Within r2SCAN, a neutral P self-interstitial in triclinic Ni12 P5 in P-1, triclinic (34 atoms per supercell) is found to have a largest displacement of a host atom of 0.405 Å. Within PET-OMat-S (machine-learned potential), a neutral La monovacancy in tetragonal La1 Pt3 Sn1 in P4mm, tetragonal (30 atoms per supercell, pure elements as reference) is found to have a formation energy of 4.3 eV.